Compound & System & Method & Remark & Bond length C-H [Å] & Bond length C-O [Å] & Height above the adsorbate-free surface's top heavy atom [Å] \\
\hline
silanol-terminated SiO₂ (α-cristobalite, (101) face) with 4.9 single ≡Si–OH sites per nm² & C atom (in C3H9HfO3; bonded to 3 H and O; one of 3 alike) of the adsorbed product of the step O-H* + Hf(OMe)4 → O-Hf(OMe)3* + MeOH, at a coverage of 0.61/nm² & r2SCAN+rVV10 & the product may have lower forms & 1.09 & 1.42 & 2.5 \\